Relaxed structures from a DFT study of C on S's site in free-standing monolayer MoS2 (2H) under 4% biaxial tension

They can include metastable forms and reference structures, such as a clean host or a free molecule. Learned potentials proposed many of the starting structures, and made any amorphous part.

A slab (CMo36S71, charge -2), relaxed in HSE06:
108
Lattice="19.6581 0 0 -9.829 17.0244 0 0 0 19" pbc="T T F"
S -0.019 1.901 7.87
S 3.258 1.899 8.098
S 6.553 1.885 8.103
S 9.831 1.884 8.108
S 13.108 1.885 8.099
S 16.378 1.88 8.066
S -1.63 4.737 8.066
S 1.636 4.713 8.096
S 4.921 4.733 8.095
S 8.194 4.723 8.108
S 11.471 4.723 8.105
S 14.748 4.726 8.091
S -3.269 7.568 8.099
S 0.003 7.565 8.098
S 3.275 7.571 8.101
S 6.549 7.572 8.108
S 9.832 7.565 8.108
S 13.112 7.566 8.105
S -4.908 10.406 8.108
S -1.635 10.406 8.109
S 1.636 10.405 8.11
S 4.908 10.408 8.106
S 8.185 10.404 8.108
S 11.473 10.405 8.109
S -6.548 13.245 8.104
S -3.277 13.245 8.114
S -0.001 13.242 8.112
S 3.274 13.243 8.11
S 6.548 13.24 8.101
S 9.829 13.234 8.096
S -8.206 16.091 8.097
S -4.928 16.086 8.11
S -1.642 16.077 8.114
S 1.638 16.074 8.109
S 4.917 16.076 8.098
S 8.203 16.087 8.096
Mo -1.567 2.796 9.521
Mo 3.258 0.01 9.61
Mo 6.546 0.001 9.619
Mo 16.386 0.007 9.596
Mo -0.002 0.152 9.575
Mo 1.502 2.761 9.578
Mo 8.192 2.829 9.616
Mo 11.473 2.832 9.613
Mo 14.755 2.836 9.593
Mo 4.926 2.854 9.602
Mo -3.269 5.665 9.593
Mo -0.004 5.667 9.596
Mo 3.295 5.68 9.602
Mo 6.552 5.676 9.611
Mo 9.834 5.671 9.614
Mo 13.113 5.67 9.608
Mo -4.906 8.51 9.613
Mo -1.632 8.509 9.612
Mo 1.636 8.509 9.613
Mo 4.907 8.519 9.615
Mo 8.191 8.512 9.615
Mo 11.473 8.51 9.614
Mo -3.272 11.35 9.619
Mo 9.827 11.349 9.611
Mo -6.545 11.353 9.616
Mo 0 11.351 9.619
Mo 3.274 11.351 9.618
Mo 6.544 11.353 9.615
Mo -4.919 14.192 9.619
Mo -1.638 14.187 9.622
Mo 1.637 14.187 9.62
Mo 4.916 14.19 9.614
Mo 8.195 14.169 9.602
Mo 11.458 14.17 9.603
Mo 0.002 17.021 9.619
Mo 3.282 17.02 9.612
C -0.001 1.892 10.555
S 3.227 1.916 11.105
S 6.542 1.893 11.124
S 9.834 1.888 11.125
S 13.126 1.89 11.116
S 16.442 1.902 11.089
S -1.618 4.671 11.089
S 1.621 4.681 11.096
S 4.911 4.728 11.114
S 8.191 4.726 11.12
S 11.477 4.724 11.119
S 14.762 4.718 11.106
S -3.265 7.549 11.115
S 0.001 7.548 11.116
S 3.271 7.559 11.122
S 6.549 7.568 11.12
S 9.833 7.564 11.122
S 13.114 7.561 11.12
S -4.909 10.401 11.125
S -1.635 10.398 11.126
S 1.637 10.4 11.125
S 4.91 10.406 11.127
S 8.187 10.406 11.121
S 11.47 10.405 11.12
S -3.279 13.244 11.127
S 0 13.241 11.13
S 3.279 13.244 11.126
S 6.556 13.249 11.123
S 9.828 13.245 11.115
S -6.559 13.25 11.124
S -8.237 16.11 11.105
S -4.937 16.092 11.124
S -1.642 16.08 11.127
S 1.644 16.079 11.126
S 4.931 16.087 11.117
S 8.223 16.118 11.096

A slab (CMo36S71), relaxed in rev-vdW-DF2:
108
Lattice="19.7809 0 0 -9.8905 17.1308 0 0 0 19" pbc="T T F"
S 0 1.903 7.915
S 3.334 1.9 7.98
S 6.608 1.901 8.017
S 9.89 1.903 8.026
S 13.173 1.901 8.016
S 16.447 1.9 7.979
S -1.664 4.793 7.978
S 1.664 4.793 7.979
S 4.952 4.762 8.016
S 8.245 4.759 8.026
S 11.536 4.759 8.026
S 14.828 4.763 8.015
S -3.302 7.628 8.016
S 0 7.628 8.011
S 3.302 7.627 8.017
S 6.596 7.616 8.026
S 9.89 7.614 8.029
S 13.185 7.616 8.026
S -4.945 10.469 8.027
S -1.649 10.474 8.023
S 1.649 10.474 8.023
S 4.945 10.469 8.027
S 8.241 10.466 8.026
S 11.54 10.467 8.026
S -6.585 13.313 8.017
S -3.293 13.321 8.023
S 0 13.324 8.025
S 3.293 13.321 8.023
S 6.585 13.313 8.017
S 9.89 13.316 8.016
S -8.22 16.149 7.98
S 8.22 16.148 7.98
S -4.933 16.172 8.013
S -1.644 16.177 8.023
S 1.644 16.177 8.023
S 4.933 16.172 8.012
Mo 3.297 0 9.525
Mo 6.597 0 9.548
Mo 13.184 0 9.547
Mo 16.484 0 9.525
Mo 4.951 2.848 9.531
Mo 14.83 2.848 9.53
Mo 1.665 2.865 9.467
Mo 18.114 2.866 9.466
Mo -3.294 5.719 9.53
Mo 0 5.711 9.524
Mo 3.293 5.719 9.531
Mo -1.65 8.568 9.547
Mo 1.65 8.568 9.547
Mo -8.233 14.274 9.532
Mo -4.943 14.273 9.548
Mo 4.943 14.273 9.548
Mo 8.233 14.274 9.532
Mo 9.89 17.111 9.467
Mo 9.891 -0.001 9.554
Mo 8.243 2.854 9.554
Mo 11.538 2.854 9.554
Mo 6.594 5.711 9.551
Mo 9.89 5.71 9.556
Mo 13.186 5.711 9.551
Mo -4.945 8.566 9.554
Mo 4.945 8.566 9.554
Mo 8.242 8.566 9.557
Mo 11.539 8.566 9.556
Mo -6.593 11.42 9.554
Mo -3.296 11.421 9.554
Mo 0 11.421 9.553
Mo 3.296 11.421 9.554
Mo 6.593 11.42 9.554
Mo 9.891 11.42 9.552
Mo -1.648 14.275 9.554
Mo 1.648 14.275 9.553
C -0.001 1.904 10.198
S 3.264 1.905 11.044
S 16.516 1.905 11.043
S -1.634 4.73 11.043
S 1.633 4.73 11.043
S -8.26 16.207 11.044
S 8.259 16.207 11.044
S 6.588 1.901 11.077
S 9.891 1.903 11.083
S 13.193 1.901 11.076
S 4.936 4.754 11.065
S 8.239 4.758 11.083
S 11.542 4.758 11.083
S 14.844 4.754 11.065
S -3.292 7.61 11.076
S 0 7.604 11.066
S 3.291 7.61 11.076
S 6.592 7.612 11.083
S 9.891 7.614 11.085
S 13.189 7.612 11.083
S -4.944 10.469 11.084
S -1.647 10.467 11.081
S 1.647 10.467 11.081
S 4.944 10.469 11.084
S 8.243 10.471 11.083
S 11.538 10.471 11.083
S -6.594 13.33 11.077
S -3.298 13.326 11.082
S 0 13.324 11.082
S 3.298 13.326 11.081
S 6.594 13.33 11.077
S 9.89 13.334 11.066
S -4.953 16.184 11.067
S -1.65 16.179 11.082
S 1.65 16.179 11.081
S 4.953 16.184 11.066

A slab (CMo36S71, charge -1, net moment 1 μB), relaxed in rev-vdW-DF2:
108
Lattice="19.7809 0 0 -9.8905 17.1308 0 0 0 19" pbc="T T F"
S 0 1.904 7.866
S 3.3 1.895 8.045
S 16.481 1.895 8.045
S -1.643 4.766 8.045
S 1.643 4.766 8.045
S -8.233 16.18 8.045
S 8.233 16.18 8.046
S 6.595 1.899 8.07
S 9.891 1.9 8.077
S 13.186 1.899 8.07
S 4.942 4.757 8.064
S 8.241 4.756 8.076
S 11.54 4.755 8.076
S 14.839 4.756 8.065
S -3.294 7.617 8.07
S 0 7.622 8.064
S 3.294 7.618 8.07
S 6.591 7.614 8.076
S 9.891 7.614 8.078
S 13.19 7.614 8.076
S -4.943 10.47 8.077
S -1.647 10.472 8.075
S 1.647 10.472 8.075
S 4.943 10.47 8.077
S 8.24 10.471 8.076
S 11.541 10.471 8.076
S -6.589 13.325 8.07
S -3.293 13.323 8.075
S 0 13.324 8.077
S 3.293 13.323 8.076
S 6.589 13.325 8.07
S 9.89 13.328 8.065
S -4.938 16.175 8.064
S -1.646 16.176 8.075
S 1.646 16.176 8.075
S 4.938 16.175 8.064
Mo 0 0.083 9.532
Mo -1.577 2.814 9.531
Mo 1.577 2.814 9.532
Mo 3.297 0 9.582
Mo 16.484 0 9.582
Mo 4.938 2.851 9.584
Mo 8.239 2.851 9.603
Mo 11.542 2.851 9.603
Mo 14.844 2.851 9.585
Mo -3.289 5.706 9.584
Mo 0 5.711 9.582
Mo 3.29 5.706 9.584
Mo 6.588 5.707 9.599
Mo 9.891 5.708 9.604
Mo 13.193 5.707 9.599
Mo -4.94 8.565 9.603
Mo -1.646 8.566 9.599
Mo 1.646 8.566 9.599
Mo 4.94 8.565 9.603
Mo 8.24 8.566 9.604
Mo 11.541 8.566 9.604
Mo -6.591 11.425 9.603
Mo -3.295 11.422 9.605
Mo 0 11.422 9.605
Mo 3.295 11.422 9.605
Mo 6.591 11.425 9.603
Mo 9.89 11.427 9.599
Mo -8.242 14.284 9.584
Mo -4.943 14.278 9.599
Mo -1.647 14.275 9.605
Mo 1.647 14.275 9.605
Mo 4.943 14.278 9.6
Mo 8.242 14.284 9.585
Mo -3.298 17.128 9.599
Mo 0 17.128 9.605
Mo 3.297 17.128 9.6
C 0 1.904 10.49
S 3.245 1.905 11.097
S 6.579 1.901 11.125
S 9.891 1.902 11.132
S 13.202 1.901 11.125
S 16.536 1.905 11.098
S -1.623 4.713 11.097
S 1.623 4.713 11.097
S 4.929 4.749 11.117
S 14.852 4.749 11.117
S 8.237 4.755 11.129
S 11.544 4.755 11.129
S -3.287 7.602 11.125
S 0 7.604 11.122
S 3.287 7.602 11.125
S 6.588 7.611 11.129
S 9.891 7.614 11.131
S 13.193 7.61 11.129
S -4.944 10.47 11.131
S -1.647 10.467 11.131
S 1.647 10.467 11.132
S 4.943 10.47 11.132
S 8.242 10.475 11.129
S 11.539 10.475 11.129
S -6.599 13.338 11.125
S -3.298 13.326 11.131
S 0 13.324 11.134
S 3.298 13.326 11.132
S 6.599 13.338 11.126
S 9.891 13.343 11.117
S -8.269 16.223 11.097
S -4.954 16.184 11.122
S -1.651 16.179 11.131
S 1.651 16.179 11.132
S 4.954 16.184 11.123
S 8.269 16.223 11.098

A slab (CMo36S71, charge -2), relaxed in rev-vdW-DF2:
108
Lattice="19.7809 0 0 -9.8905 17.1308 0 0 0 19" pbc="T T F"
S 0.001 1.938 7.854
S -1.644 4.773 8.05
S 1.644 4.773 8.05
S 3.291 1.896 8.053
S 6.588 1.898 8.082
S 9.891 1.901 8.09
S 13.193 1.898 8.082
S 16.49 1.897 8.053
S 4.938 4.759 8.074
S 8.238 4.755 8.086
S 11.543 4.755 8.086
S 14.843 4.759 8.074
S -3.291 7.621 8.078
S 0 7.627 8.07
S 3.291 7.621 8.078
S 6.587 7.615 8.086
S 9.89 7.612 8.089
S 13.194 7.615 8.086
S -4.935 10.471 8.086
S -1.645 10.475 8.086
S 1.645 10.475 8.085
S 4.935 10.471 8.086
S 8.232 10.469 8.091
S 11.548 10.469 8.091
S -6.584 13.322 8.082
S -3.294 13.327 8.091
S 0 13.327 8.09
S 3.294 13.327 8.091
S 6.584 13.322 8.081
S 9.89 13.314 8.077
S -8.265 16.189 8.092
S -4.954 16.18 8.085
S -1.65 16.178 8.09
S 1.65 16.178 8.09
S 4.954 16.181 8.085
S 8.265 16.189 8.092
Mo -1.569 2.823 9.532
Mo 1.57 2.823 9.532
Mo 3.287 0.012 9.602
Mo 9.89 -0.002 9.616
Mo 16.494 0.012 9.602
Mo 0 0.186 9.603
Mo 4.928 2.855 9.594
Mo 8.235 2.852 9.613
Mo 11.546 2.852 9.613
Mo 14.852 2.856 9.594
Mo -3.288 5.712 9.594
Mo 0 5.716 9.587
Mo 3.287 5.712 9.594
Mo 6.584 5.709 9.608
Mo 9.89 5.706 9.613
Mo 13.197 5.709 9.608
Mo -4.935 8.567 9.612
Mo -1.643 8.569 9.608
Mo 1.643 8.569 9.608
Mo 4.935 8.567 9.612
Mo 8.237 8.563 9.613
Mo 11.543 8.564 9.613
Mo -6.577 11.424 9.615
Mo -3.29 11.421 9.616
Mo 0 11.424 9.616
Mo 3.29 11.421 9.616
Mo 6.577 11.424 9.615
Mo 9.89 11.419 9.61
Mo 8.243 14.241 9.604
Mo 11.538 14.241 9.604
Mo -4.947 14.278 9.615
Mo -1.646 14.277 9.618
Mo 1.646 14.277 9.618
Mo 4.947 14.278 9.615
Mo -3.303 17.129 9.613
Mo 3.303 17.129 9.613
C 0.001 1.916 10.553
S 3.235 1.922 11.113
S 6.572 1.904 11.135
S 9.89 1.904 11.139
S 13.209 1.904 11.135
S 16.547 1.923 11.113
S -1.62 4.715 11.103
S 1.619 4.715 11.103
S 4.925 4.752 11.125
S 8.233 4.756 11.137
S 11.547 4.756 11.137
S 14.856 4.752 11.125
S -3.284 7.604 11.135
S 0 7.605 11.13
S 3.284 7.604 11.135
S 6.584 7.611 11.137
S 9.89 7.611 11.138
S 13.196 7.611 11.137
S -4.936 10.468 11.143
S -1.644 10.467 11.142
S 1.645 10.467 11.142
S 4.936 10.468 11.143
S 8.236 10.47 11.136
S 11.545 10.47 11.136
S -6.592 13.327 11.143
S -3.297 13.327 11.142
S 0 13.325 11.146
S 3.297 13.327 11.142
S 6.592 13.327 11.143
S 9.89 13.323 11.135
S -8.28 16.206 11.114
S -4.964 16.189 11.137
S -1.653 16.181 11.143
S 1.653 16.181 11.143
S 4.964 16.189 11.137
S 8.28 16.206 11.114
